First-principles data

CaCo2SiGa [I4mm]; r2SCAN+rVV10; average volume per atom 15.4 Å3/atom